When β-chromium phosphate is calculated with r²SCAN+U, the mean vibrational wavenumber of the Cr sublattice is 309 cm^-1, the mean vibrational wavenumber of the P sublattice is 644 cm^-1 and the mean vibrational wavenumber of the O sublattice is 547 cm^-1. When stannite Cu2CoSiS4 is calculated with r2SCAN, the mean vibrational wavenumber of the Cu sublattice is 126 cm^-1, the mean vibrational wavenumber of the Co sublattice is 168 cm^-1, the mean vibrational wavenumber of the Si sublattice is 369 cm^-1 and the mean vibrational wavenumber of the S sublattice is 288 cm^-1. When LaO(NO3) [Pcca] is calculated with r²SCAN+rVV10, the mean vibrational wavenumber of the La sublattice is 142 cm^-1, the mean vibrational wavenumber of the N sublattice is 932 cm^-1 and the mean vibrational wavenumber of the O sublattice is 449 cm^-1. When triclinic MgIn2VO6 [P1] is calculated with r²SCAN+U, the mean vibrational wavenumber of the Mg sublattice is 320 cm^-1, the mean vibrational wavenumber of the In sublattice is 168 cm^-1, the mean vibrational wavenumber of the V sublattice is 315 cm^-1 and the mean vibrational wavenumber of the O sublattice is 437 cm^-1. When monoclinic CuSn2As3 [Cc] is calculated with r²SCAN+rVV10, the mean vibrational wavenumber of the Cu sublattice is 144 cm^-1, the mean vibrational wavenumber of the Sn sublattice is 130 cm^-1 and the mean vibrational wavenumber of the As sublattice is 169 cm^-1. When Rb2Te2 [Pbam] is calculated with r²SCAN+rVV10, the mean vibrational wavenumber of the Rb sublattice is 72 cm^-1 and the mean vibrational wavenumber of the Te sublattice is 79 cm^-1. We ran r²SCAN+rVV10 on hexagonal ordered W0.5Mo0.5Te1.5Se0.5 [P-6m2] and found that its mean vibrational wavenumber of the W sublattice is 150 cm^-1, its mean vibrational wavenumber of the Mo sublattice is 211 cm^-1, its mean vibrational wavenumber of the Te sublattice is 142 cm^-1 and its mean vibrational wavenumber of the Se sublattice is 186 cm^-1. When monoclinic Ca2RhZrO6 [P21/c] is calculated with r2SCAN, the arithmetic mean of the phonon frequencies is 329 cm^-1, the θD (from mean phonon frequency) is 631 K, the maximum phonon gap width Δω_max is 129 cm^-1, the zero-point vibrational energy is 61.1 meV/atom and the specific isochoric heat capacity cv at T = 298 K is 0.537 J/g·K. When titanite-type CaGe2O5 [C2/c] is calculated with r2SCAN, the mean vibrational wavenumber of the Ca sublattice is 217 cm^-1, the mean vibrational wavenumber of the Ge sublattice is 293 cm^-1 and the mean vibrational wavenumber of the O sublattice is 482 cm^-1. When monoclinic K3GaS3 [P21/c] is calculated with r²SCAN+rVV10, the mean vibrational wavenumber of the K sublattice is 111 cm^-1, the mean vibrational wavenumber of the Ga sublattice is 184 cm^-1 and the mean vibrational wavenumber of the S sublattice is 206 cm^-1. When LiMnBO3 [P-6] is calculated with r²SCAN+U, the mean vibrational wavenumber of the Li sublattice is 432 cm^-1, the mean vibrational wavenumber of the Mn sublattice is 192 cm^-1, the mean vibrational wavenumber of the B sublattice is 895 cm^-1 and the mean vibrational wavenumber of the O sublattice is 483 cm^-1. When rhombohedral ZnAlSbTe [R3m] is calculated with r²SCAN+rVV10, the mean vibrational wavenumber of the Zn sublattice is 136 cm^-1, the mean vibrational wavenumber of the Al sublattice is 283 cm^-1, the mean vibrational wavenumber of the Sb sublattice is 124 cm^-1 and the mean vibrational wavenumber of the Te sublattice is 113 cm^-1. When tetragonal CrNb2O6 [P42/mnm] is calculated with r²SCAN+U, the arithmetic mean of the phonon frequencies is 370 cm^-1, the θD (from mean phonon frequency) is 709 K, the maximum phonon gap width Δω_max is 0 cm^-1, the zero-point vibrational energy is 68.7 meV/atom and the specific isochoric heat capacity cv at T = 298 K is 0.509 J/g·K. When ZrRhAs [F-43m] is calculated with r2SCAN, the mean vibrational wavenumber of the Zr sublattice is 188 cm^-1, the mean vibrational wavenumber of the Rh sublattice is 165 cm^-1 and the mean vibrational wavenumber of the As sublattice is 178 cm^-1. We ran r²SCAN+rVV10 on CrMoSe4 [P-6m2] and found that its arithmetic mean of the phonon frequencies is 195 cm^-1, its θD (from mean phonon frequency) is 374 K, its maximum phonon gap width Δω_max is 20 cm^-1, its zero-point vibrational energy is 36.3 meV/atom and its specific isochoric heat capacity cv at T = 298 K is 0.297 J/g·K. When tetragonal YRu2Ge2 [I4/mmm] is calculated with r2SCAN, the mean vibrational wavenumber of the Y sublattice is 109 cm^-1, the mean vibrational wavenumber of the Ru sublattice is 185 cm^-1 and the mean vibrational wavenumber of the Ge sublattice is 209 cm^-1. When rhombohedral Li2Ta4O11 [R-3c] is calculated with r2SCAN, the mean vibrational wavenumber of the Li sublattice is 265 cm^-1, the mean vibrational wavenumber of the Ta sublattice is 178 cm^-1 and the mean vibrational wavenumber of the O sublattice is 461 cm^-1. We ran r2SCAN on tetragonal Ba2Cu2SeSF2 [P4mm] and found that its mean vibrational wavenumber of the Ba sublattice is 103 cm^-1, its mean vibrational wavenumber of the Cu sublattice is 80 cm^-1, its mean vibrational wavenumber of the Se sublattice is 134 cm^-1, its mean vibrational wavenumber of the S sublattice is 205 cm^-1 and its mean vibrational wavenumber of the F sublattice is 237 cm^-1. When cubic TiRuRhAl [F-43m] is calculated with r2SCAN, the arithmetic mean of the phonon frequencies is 237 cm^-1, the θD (from mean phonon frequency) is 456 K, the maximum phonon gap width Δω_max is 16 cm^-1, the zero-point vibrational energy is 44.2 meV/atom and the specific isochoric heat capacity cv at T = 298 K is 0.319 J/g·K. When monoclinic Ga2V3O8 [C2/c] is calculated with r²SCAN+U, the mean vibrational wavenumber of the Ga sublattice is 244 cm^-1, the mean vibrational wavenumber of the V sublattice is 294 cm^-1 and the mean vibrational wavenumber of the O sublattice is 473 cm^-1. When rhombohedral ordered Sr0.375Ca0.625Te [R-3m] is calculated with r²SCAN+rVV10, the mean vibrational wavenumber of the Sr sublattice is 112 cm^-1, the mean vibrational wavenumber of the Ca sublattice is 154 cm^-1 and the mean vibrational wavenumber of the Te sublattice is 92 cm^-1. When BaCdP2O7 [P-1] is calculated with r2SCAN, the mean vibrational wavenumber of the Ba sublattice is 98 cm^-1, the mean vibrational wavenumber of the Cd sublattice is 120 cm^-1, the mean vibrational wavenumber of the P sublattice is 633 cm^-1 and the mean vibrational wavenumber of the O sublattice is 502 cm^-1. When EuFe4P12 [Im-3] is calculated with r2SCAN, the mean vibrational wavenumber of the Eu sublattice is 105 cm^-1, the mean vibrational wavenumber of the Fe sublattice is 293 cm^-1 and the mean vibrational wavenumber of the P sublattice is 322 cm^-1. We ran r2SCAN on tetragonal Mn2Ga5 [P4/mbm] and found that its mean vibrational wavenumber of the Mn sublattice is 190 cm^-1 and its mean vibrational wavenumber of the Ga sublattice is 149 cm^-1.